* gas-phase reaction AlH3 → AlH2 + H: r2SCAN-D4//PBE0-D3(BJ) (remark: not checked against measurements) bond dissociation enthalpy at 298 K 337.1 kJ mol⁻¹
* gas-phase reaction W(PF3)4 → W(PF3)3 + PF3: ωB97M-V//PBE0-D3(BJ) (remark: this method missed its lab check) bond dissociation enthalpy at 298 K 169.1 kJ mol⁻¹, free energy change ΔG for the reaction at 298 K, 1 bar 118 kJ mol⁻¹, free energy change ΔG for the reaction at 500 K, 1 bar 82 kJ mol⁻¹, free energy change ΔG for the reaction at 700 K, 1 bar 46 kJ mol⁻¹
* gas-phase reaction VMeCl3 → VCl3 + Me: r2SCAN-D4//PBE0-D3(BJ) bond dissociation enthalpy at 298 K 187.4 kJ mol⁻¹
* gas-phase reaction V(vinyl)4 → V(vinyl)3 + vinyl: CCSD(T)//PBE0-D3(BJ) (remark: not checked against measurements) bond dissociation enthalpy at 298 K 217.1 kJ mol⁻¹
* gas-phase reaction BCl2(Me-amd) → BCl2 + Me-amd, Me-amd: N,N'-dimethylacetamidinato: CCSD(T)//PBE0-D3(BJ) (remark: not checked against measurements; the program warned about an electronic state) bond dissociation enthalpy at 298 K 532.8 kJ mol⁻¹
* gas-phase reaction SnMe3I → SnMe2I + Me: r2SCAN-D4//PBE0-D3(BJ) bond dissociation enthalpy at 298 K 255.7 kJ mol⁻¹
* gas-phase reaction Zr(NMe2)4(NCMe) → Zr(NMe2)4 + MeCN, NCMe: acetonitrile: PBE0-D3(BJ) (remark: not checked against measurements) bond dissociation enthalpy at 298 K 26.9 kJ mol⁻¹, entropy change of the reaction at 298 K and 1 bar 136 J/(mol K)
* gas-phase reaction V(NCO)4 → V(NCO)3 + NCO: r2SCAN-D4//PBE0-D3(BJ) (remark: not checked against measurements) bond dissociation enthalpy at 298 K 353.0 kJ mol⁻¹
* gas-phase reaction Ru(PF3)4 → Ru(PF3)3 + PF3: PBE0-D3(BJ) (remark: this method missed its lab check; a ground state's spin is unsure) bond dissociation enthalpy at 298 K 187.4 kJ mol⁻¹, entropy change of the reaction at 298 K and 1 bar 178 J/(mol K)
* the gas-phase reaction Ba(hfac)2 → Ba(hfac) + hfac, hfac: hexafluoroacetylacetonato: ωB97M-V//PBE0-D3(BJ) (remark: not checked against measurements) bond dissociation enthalpy at 298 K 479.9 kJ mol⁻¹, free energy change ΔG for the reaction at 298 K, 1 bar 422 kJ mol⁻¹, free energy change ΔG for the reaction at 500 K, 1 bar 378 kJ mol⁻¹, free energy change ΔG for the reaction at 700 K, 1 bar 333 kJ mol⁻¹
* gas-phase reaction TeCl(OtBu) → TeCl + OtBu: ωB97M(2)//PBE0-D3(BJ) (remark: not checked against measurements; spin-orbit coupling is treated only roughly) bond dissociation enthalpy at 298 K 235.8 kJ mol⁻¹
* gas-phase reaction HfF(OMe)3 → Hf(OMe)3 + F: PBE0-D3(BJ) (remark: not checked against measurements) bond dissociation enthalpy at 298 K 646.1 kJ mol⁻¹, entropy change of the reaction at 298 K and 1 bar 173 J/(mol K)
* gas-phase reaction TiFCl3 → TiFCl2 + Cl: PBE0-D3(BJ) bond dissociation enthalpy at 298 K 373.4 kJ mol⁻¹, entropy change of the reaction at 298 K and 1 bar 145 J/(mol K)
* gas-phase reaction BiMe2(NMe2) → BiMe2 + NMe2: r2SCAN-D4//PBE0-D3(BJ) (remark: not checked against measurements) bond dissociation enthalpy at 298 K 160.6 kJ mol⁻¹
* gas-phase reaction LaH3 → LaH2 + H: CCSD(T)//PBE0-D3(BJ) (remark: not checked against measurements) bond dissociation enthalpy at 298 K 289.4 kJ mol⁻¹
* gas-phase reaction YI3 → YI2 + I: ωB97M-V//PBE0-D3(BJ) (remark: not checked against measurements) bond dissociation enthalpy at 298 K 364.4 kJ mol⁻¹, free energy change ΔG for the reaction at 298 K, 1 bar 324 kJ mol⁻¹, free energy change ΔG for the reaction at 500 K, 1 bar 294 kJ mol⁻¹, free energy change ΔG for the reaction at 700 K, 1 bar 264 kJ mol⁻¹
* the gas-phase reaction MgCp2(OMe2) → MgCp2 + Me2O: ωB97M-V//PBE0-D3(BJ) (remark: not checked against measurements) bond dissociation enthalpy at 298 K 23.0 kJ mol⁻¹, free energy change ΔG for the reaction at 298 K, 1 bar -17 kJ mol⁻¹, free energy change ΔG for the reaction at 500 K, 1 bar -46 kJ mol⁻¹, free energy change ΔG for the reaction at 700 K, 1 bar -75 kJ mol⁻¹
* gas-phase reaction Ti(NMe2)4(NMe3) → Ti(NMe2)4 + NMe3: ωB97M(2)//PBE0-D3(BJ) (remark: not checked against measurements; a ligand is only loosely held) bond dissociation enthalpy at 298 K 16.5 kJ mol⁻¹
* the gas-phase reaction WO2F2 → WOF2 + O: PBE0-D3(BJ) (remark: not checked against measurements) bond dissociation enthalpy at 298 K 677.9 kJ mol⁻¹, entropy change of the reaction at 298 K and 1 bar 150 J/(mol K)
* gas-phase reaction BH2I → BH2 + I: r2SCAN-D4//PBE0-D3(BJ) (remark: not checked against measurements) bond dissociation enthalpy at 298 K 351.0 kJ mol⁻¹
* the gas-phase reaction GaH2(OiPr) → GaH(OiPr) + H: CCSD(T)//PBE0-D3(BJ) (remark: not checked against measurements) bond dissociation enthalpy at 298 K 339.1 kJ mol⁻¹
* gas-phase reaction InHBr2 → InBr2 + H: ωB97M-V//PBE0-D3(BJ) (remark: not checked against measurements) bond dissociation enthalpy at 298 K 279.5 kJ mol⁻¹, free energy change ΔG for the reaction at 298 K, 1 bar 245 kJ mol⁻¹, free energy change ΔG for the reaction at 500 K, 1 bar 222 kJ mol⁻¹, free energy change ΔG for the reaction at 700 K, 1 bar 198 kJ mol⁻¹
* gas-phase reaction In(MeCp) → In + MeCp: PBE0-D3(BJ) (remark: not checked against measurements; spin-orbit coupling is treated only roughly) bond dissociation enthalpy at 298 K 289.8 kJ mol⁻¹, entropy change of the reaction at 298 K and 1 bar 135 J/(mol K)
* the gas-phase reaction SnMe3(nBu) → SnMe3 + nBu: CCSD(T)//PBE0-D3(BJ) bond dissociation enthalpy at 298 K 283.3 kJ mol⁻¹